Computed values

atomic B on the Si-terminated C54-TiSi2(111) surface, axes a < b < c, 1.5 B atoms/nm², most stable site; rev-vdW-DF2 (remark: the clean surface is partly reconstructed); maximum atomic displacement d_max in the host 1.08 Å; energy cost of distorting the host lattice 1.08 eV
transition-state structure for B diffusing into Al3Sc(111) (Al/Sc termination), 1.1 B atoms per nm², between the lowest-energy surface and subsurface (depth ≤ 2.15 Å) sites; rev-vdW-DF2; maximum atomic displacement d_max in the host 1.27 Å; energy cost of distorting the host lattice 1.09 eV
transition state for O penetration into the Si-terminated CoSi2(111) surface, the most weakly bound atom of an adsorbed layer of 10.1 O atoms/nm² (5 per cell), with the others left on the surface, between its most stable site up to 2.58 Å deep and that 2.58 to 5.16 Å deep; rev-vdW-DF2 (remark: the layer reconstructs the surface, and other reconstructions may be lower; the saddle leads to a state with a displaced host atom); largest O-induced displacement of a host atom (all O atoms in the cell combined) 2.21 Å; energy cost of the host-lattice distortion caused by all O atoms in the cell together 5.42 eV
the transition state for diffusion of C into the stepped Mo(321) surface, 1.8 C atoms/nm², between its most stable site up to 2.15 Å deep and that 2.15 to 4.3 Å deep; rev-vdW-DF2; maximum atomic displacement d_max in the host 0.43 Å; energy cost of distorting the host lattice 1.69 eV
saddle point for H migration into the Cu(110) surface, between the most favorable site in the first 2.15 Å below the surface and the most favorable one 2.15–4.3 Å down, 1.8 H atoms/nm²; rev-vdW-DF2; maximum atomic displacement d_max in the host 0.17 Å; energy cost of distorting the host lattice 0.21 eV
subsurface O interstitial in NiSi(111) (Ni/Si termination), axes b < a < c, the most weakly bound atom of an adsorbed layer of 10.4 O atoms/nm² (8 per cell), with the others left on the surface, most stable site up to 2.15 Å deep; rev-vdW-DF2 (remark: the layer reconstructs the surface, and other reconstructions may be lower; metastable, as a structure with another adatom moved lies lower); largest O-induced displacement of a host atom (all O atoms in the cell combined) 1.92 Å; energy cost of the host-lattice distortion caused by all O atoms in the cell together 5.52 eV
atomic oxygen incorporated interstitially just below the (100)-oriented Pd surface, 1.6 × 10¹⁴ O atoms/cm², most stable position in the 2.15–4.3 Å depth range; rev-vdW-DF2; maximum atomic displacement d_max in the host 0.36 Å; energy cost of distorting the host lattice 1.19 eV
saddle point for H migration into the Ru(0001) surface, 15.7 H/nm² (9/cell), weakest-bound adatom, surface ↔ subsurface (≤ 2.15 Å deep), most stable site of each, rest on the surface; rev-vdW-DF2; largest H-induced displacement of a host atom (all H atoms in the cell combined) 0.14 Å; energy cost of the host-lattice distortion caused by all H atoms in the cell together 0.38 eV